Simulation summary

Formula	Case	Method	Remark	Result
wurtzite AlN alloyed with In at 16.7% of the cation sites	(0001) film, biaxial strain ε = -3%, one Al40In8N48 quasirandom cell, no domain walls	DFT-LDA	not checked against measurements	e33 0.99 C m⁻²; e31 -0.81 C m⁻²; e15 -0.60 C m⁻²; e31,f piezoelectric coefficient of a substrate-clamped film -1.08 C m⁻²
polar Pca2₁ phase of HfO2 with 6.25 cat.% Y and compensating vacancies on 1.56% of O sites	(001) thin film under +2% epitaxial strain, equal biaxial, one Hf30Y2O63 SQS supercell, single-domain, Cartesian 1 along the longest lattice vector of the polar cell, 3 along +P with fluorite as the zero of polarization	DFT (PBEsol)	not checked against measurements	e33 -1.89 C m⁻²; e31 -2.67 C m⁻²; e32 -1.69 C m⁻²; e15 -0.54 C m⁻²; e24 0.44 C m⁻²
ZrO2 (Pca2₁) doped with Ge at 6.25% of the cation sublattice	(111) thin film under +1% epitaxial strain, equal biaxial, one Zr30Ge2O64 SQS supercell, single-domain, Cartesian 1 along the longest lattice vector of the polar cell, 3 along +P with fluorite as the zero of polarization	DFT-LDA	not checked against measurements	e33 -1.94 C m⁻²; e31 -1.88 C m⁻²; e32 -2.04 C m⁻²; e15 -0.31 C m⁻²; e24 0.96 C m⁻²
Mg-Hf co-doped wurtzite Al0.75Sc0.25N with 8.33% Mg and 8.33% Hf on the cation sites	zero external stress, random alloy modelled by one Al28Sc12Hf4Mg4N48 SQS, no domain walls	r2SCAN meta-GGA	not checked against measurements	e33 2.61 C m⁻²; e31 -0.72 C m⁻²; e15 -0.24 C m⁻²; e31,f piezoelectric coefficient of a substrate-clamped film -2.47 C m⁻²
Mg-Ge co-doped wurtzite AlN with 16.7% Mg and 16.7% Ge on the cation sites	zero external stress, random alloy modelled by one Al32Mg8Ge8N48 SQS, no domain walls	DFT (PBEsol)	not checked against measurements	e33 1.38 C m⁻²; e31 -0.59 C m⁻²; e15 -0.35 C m⁻²; e31,f piezoelectric coefficient of a substrate-clamped film -1.01 C m⁻²
Na-B co-doped wurtzite ZnO with 4.17% Na and 4.17% B on the cation sites	zero external stress, random alloy modelled by one Zn44Na2B2O48 SQS, no domain walls	DFT (PBEsol)	not checked against measurements	e33 1.17 C m⁻²; e31 -0.58 C m⁻²; e15 -0.48 C m⁻²; e31,f piezoelectric coefficient of a substrate-clamped film -1.16 C m⁻²
cation-deficient wurtzite AlN with 2.08% of cation sites vacant to compensate Si on 6.25% of cation sites	(0001) film, biaxial strain ε = +3%, one Al44Si3N48 quasirandom cell, no domain walls	r2SCAN+rVV10	not checked against measurements	e33 2.14 C m⁻²; e31 -0.43 C m⁻²; e15 -0.12 C m⁻²; e31,f piezoelectric coefficient of a substrate-clamped film -1.19 C m⁻²
Pca2_1 ZrO2:(Y,Si) with 6.25% Y and 3.12% Si on the cation sublattice and 1.56% charge-compensating V_O on the O sublattice	0 GPa, Zr29Y2SiO63 quasirandom supercell, single configuration, single domain, 1-axis on the long axis, 3-axis on the polarization vector as defined from cubic fluorite	HSE06 hybrid DFT	not checked against measurements; functionals disagree widely	e33 -0.60 C m⁻²
polar orthorhombic (Pca21) Hf0.5Zr0.5O2 with Sc on 6.25% of the cation sites and compensating vacancies on 1.56% of the O sites	(111) film at -2% biaxial strain, one quasi-random Hf15Zr15Sc2O63 cell, single domain, axis 1 the long one and 3 along the polarization as counted from fluorite	r2SCAN+rVV10	not checked against measurements	e33 -1.67 C m⁻²; e31 -0.85 C m⁻²; e32 -1.61 C m⁻²; e15 -0.10 C m⁻²; e24 0.72 C m⁻²
polar Pca2₁ phase of HfO2 with 3.12 cat.% Ba and 6.25 cat.% Nb	0 GPa, Hf29Nb2BaO64 quasirandom supercell, single configuration, single domain, 1-axis on the long axis, 3-axis on the polarization vector as defined from cubic fluorite	DFT-LDA	not checked against measurements	e33 -1.58 C m⁻²; e31 -1.52 C m⁻²; e32 -1.46 C m⁻²; e15 -0.14 C m⁻²; e24 0.81 C m⁻²
wurtzite Ga0.75Sc0.25N with B on 16.7% of the cation sites	stress-free, one quasi-random Ga28Sc12B8N48 cell, single domain	DFT-LDA	not checked against measurements	e33 1.59 C m⁻²; e31 -0.67 C m⁻²; e15 -0.26 C m⁻²; e31,f piezoelectric coefficient of a substrate-clamped film -1.43 C m⁻²
polar orthorhombic (Pca21) Hf0.5Zr0.5O2 with Te on 12.5% of the cation sites	stress-free, one quasi-random Hf14Zr14Te4O64 cell, single domain, axis 1 the long one and 3 along the polarization as counted from fluorite	DFT-LDA	not checked against measurements; functionals disagree widely	e33 -1.03 C m⁻²
wurtzite GaN alloyed with Gd at 8.33% of the cation sites	(0001) film, biaxial strain ε = +2%, one Ga44Gd4N48 quasirandom cell, no domain walls	DFT (PBEsol)	not checked against measurements	e33 1.34 C m⁻²; e31 -0.32 C m⁻²; e15 -0.18 C m⁻²; e31,f piezoelectric coefficient of a substrate-clamped film -0.75 C m⁻²
polar orthorhombic (Pca21) Hf0.25Zr0.75O2 with Sr on 3.12% of the cation sites and compensating vacancies on 1.56% of the O sites	stress-free, one quasi-random Zr24Hf7SrO63 cell, single domain, axis 1 the long one and 3 along the polarization as counted from fluorite	HSE06 hybrid DFT	not checked against measurements	e33 -1.30 C m⁻²; e31 -1.81 C m⁻²; e32 -1.74 C m⁻²; e15 -0.32 C m⁻²; e24 0.54 C m⁻²
wurtzite GaN alloyed with Sc at 25% of the cation sites	zero external stress, random alloy modelled by one Ga36Sc12N48 SQS, no domain walls	DFT-LDA	not checked against measurements	e33 1.58 C m⁻²; e31 -0.56 C m⁻²; e15 -0.29 C m⁻²; e31,f piezoelectric coefficient of a substrate-clamped film -1.29 C m⁻²
Pca2_1 HfO2:(Y,Ti) with 6.25% Y and 3.12% Ti on the cation sublattice and 1.56% charge-compensating V_O on the O sublattice	0 GPa, Hf29Y2TiO63 quasirandom supercell, single configuration, single domain, 1-axis on the long axis, 3-axis on the polarization vector as defined from cubic fluorite	DFT (PBEsol)	not checked against measurements	e33 -1.17 C m⁻²; e31 -1.46 C m⁻²; e32 -1.29 C m⁻²; e15 -0.16 C m⁻²; e24 0.71 C m⁻²
polar orthorhombic (Pca21) HfO2 with Er on 18.8% of the cation sites and compensating vacancies on 4.69% of the O sites	stress-free, one quasi-random Hf26Er6O61 cell, single domain, axis 1 the long one and 3 along the polarization as counted from fluorite	DFT (PBEsol)	not checked against measurements; the polar phase is strongly distorted; functionals disagree widely	e33 0.27 C m⁻²
wurtzite Al0.67Sc0.33N with Y on 12.5% of the cation sites	stress-free, one quasi-random Al26Sc16Y6N48 cell, single domain	r2SCAN+rVV10	not checked against measurements	e33 2.82 C m⁻²; e31 -0.80 C m⁻²; e15 -0.24 C m⁻²; e31,f piezoelectric coefficient of a substrate-clamped film -2.82 C m⁻²
wurtzite GaN with Si on 18.8% of the cation sites and compensating vacancies on 6.25% of the cation sites	stress-free, one quasi-random Ga36Si9N48 cell, single domain	HSE06 hybrid DFT	not checked against measurements	e33 0.79 C m⁻²; e31 -0.41 C m⁻²; e15 -0.29 C m⁻²; e31,f piezoelectric coefficient of a substrate-clamped film -0.60 C m⁻²
polar Pca2₁ phase of ZrO2 with 3.12 cat.% Ca and compensating vacancies on 1.56% of O sites	(111) thin film under +1% epitaxial strain, equal biaxial, one Zr31CaO63 SQS supercell, single-domain, Cartesian 1 along the longest lattice vector of the polar cell, 3 along +P with fluorite as the zero of polarization	r2SCAN+rVV10	not checked against measurements	e33 -1.35 C m⁻²; e31 -1.58 C m⁻²; e32 -1.87 C m⁻²; e15 -0.26 C m⁻²; e24 0.71 C m⁻²
layer-ordered wurtzite AlN with B on 25% of cation sites, all in every second (0001) cation layer	σ = 0, Al36B12N48 supercell, monodomain	HSE06 hybrid DFT	not checked against measurements	e33 1.56 C m⁻²; e31 -0.42 C m⁻²; e15 -0.25 C m⁻²; e31,f piezoelectric coefficient of a substrate-clamped film -0.88 C m⁻²
polar orthorhombic (Pca21) Hf0.5Zr0.5O2 with Mn on 6.25% of the cation sites and compensating vacancies on 3.12% of the O sites	stress-free, one quasi-random Hf15Zr15Mn2O62 cell, single domain, axis 1 the long one and 3 along the polarization as counted from fluorite	DFT (PBEsol)	not checked against measurements	e33 -1.16 C m⁻²; e31 -1.26 C m⁻²; e32 -1.48 C m⁻²; e15 -0.17 C m⁻²; e24 0.63 C m⁻²
Ge-doped polar orthorhombic (Pca2_1) ZrO2 with Ge on 6.25% of the cation sites and uncompensated vacancies on 1.56% of the O sites	0 GPa, Zr30Ge2O63 quasirandom supercell, single configuration, single domain, 1-axis on the long axis, 3-axis on the polarization vector as defined from cubic fluorite	r2SCAN+rVV10	not checked against measurements	e33 -1.82 C m⁻²; e31 -1.74 C m⁻²; e32 -1.94 C m⁻²; e15 -0.52 C m⁻²; e24 0.83 C m⁻²
wurtzite ZnO alloyed with Mg at 41.7% of the cation sites	zero external stress, random alloy modelled by one Zn28Mg20O48 SQS, no domain walls	r2SCAN+rVV10	not checked against measurements	e33 1.50 C m⁻²; e31 -0.66 C m⁻²; e15 -0.47 C m⁻²; e31,f piezoelectric coefficient of a substrate-clamped film -1.52 C m⁻²
polar Pca2₁ phase of ZrO2 with 6.25 cat.% Y and compensating vacancies on 1.56% of O sites	(001) thin film under +2% epitaxial strain, equal biaxial, one Zr30Y2O63 SQS supercell, single-domain, Cartesian 1 along the longest lattice vector of the polar cell, 3 along +P with fluorite as the zero of polarization	DFT-LDA	not checked against measurements	e33 -2.13 C m⁻²; e31 -1.82 C m⁻²; e32 -1.76 C m⁻²; e15 -0.35 C m⁻²; e24 0.61 C m⁻²
Mg-doped wurtzite ZnO (25% of cations replaced), dopants in full columns along [0001]	σ = 0, Zn36Mg12O48 supercell, monodomain	r2SCAN meta-GGA	not checked against measurements	e33 1.34 C m⁻²; e31 -0.62 C m⁻²; e15 -0.47 C m⁻²; e31,f piezoelectric coefficient of a substrate-clamped film -1.32 C m⁻²
wurtzite AlN alloyed with Er at 33.3% of the cation sites	zero external stress, random alloy modelled by one Al32Er16N48 SQS, no domain walls	DFT-LDA	not checked against measurements	e33 2.26 C m⁻²; e31 -0.80 C m⁻²; e15 -0.38 C m⁻²; e31,f piezoelectric coefficient of a substrate-clamped film -2.13 C m⁻²
wurtzite Al0.67Sc0.33N with Zn on 4.17% of the cation sites and Hf on 4.17% of the cation sites	stress-free, one quasi-random Al28Sc16Hf2Zn2N48 cell, single domain	HSE06 hybrid DFT	not checked against measurements	e33 2.70 C m⁻²; e31 -0.71 C m⁻²; e15 -0.23 C m⁻²; e31,f piezoelectric coefficient of a substrate-clamped film -2.62 C m⁻²
wurtzite AlN alloyed with La at 8.33% of the cation sites	(0001) film, biaxial strain ε = -1%, one Al44La4N48 quasirandom cell, no domain walls	DFT-LDA	not checked against measurements	e33 1.49 C m⁻²; e31 -0.69 C m⁻²; e15 -0.57 C m⁻²; e31,f piezoelectric coefficient of a substrate-clamped film -1.20 C m⁻²
Ca-Zr co-doped wurtzite GaN with 8.33% Ca and 8.33% Zr on the cation sites	zero external stress, random alloy modelled by one Ga40Ca4Zr4N48 SQS, no domain walls	r2SCAN+rVV10	not checked against measurements	e33 1.14 C m⁻²; e31 -0.48 C m⁻²; e15 -0.33 C m⁻²; e31,f piezoelectric coefficient of a substrate-clamped film -0.90 C m⁻²
Si-doped polar orthorhombic (Pca2_1) Hf0.5Zr0.5O2 with Si on 3.12% of the cation sites and uncompensated vacancies on 1.56% of the O sites	0 GPa, Zr16Hf15SiO63 quasirandom supercell, single configuration, single domain, 1-axis on the long axis, 3-axis on the polarization vector as defined from cubic fluorite	HSE06 hybrid DFT	not checked against measurements	e33 -1.12 C m⁻²; e31 -1.87 C m⁻²; e32 -1.57 C m⁻²; e15 -0.30 C m⁻²; e24 0.58 C m⁻²
Zn-Hf co-doped wurtzite GaN with 12.5% Zn and 12.5% Hf on the cation sites	zero external stress, random alloy modelled by one Ga36Zn6Hf6N48 SQS, no domain walls	r2SCAN+rVV10	not checked against measurements	e33 1.47 C m⁻²; e31 -0.57 C m⁻²; e15 -0.28 C m⁻²; e31,f piezoelectric coefficient of a substrate-clamped film -1.15 C m⁻²